| Formula | Case | Functional | Remark | ¹⁷O quadrupolar coupling constant C_Q [MHz] | Electric field gradient asymmetry parameter |
|---|---|---|---|---|---|
| InGaZnO4 in the amorphous state | O atom (bonded to 1 In and 2 Ga; 2.58 Å from the defect) at interstitial H (charge +1; as a hydroxyl; nearest metals Ga at 2.4 Å, Ga at 2.7 Å, Zn at 2.7 Å, Ga at 2.8 Å and Ga at 3.2 Å) | DFT-r2SCAN | such values missed their lab check; a learned potential made the glass; includes a lasting rearrangement of the glass | 4.86 | 0.12 |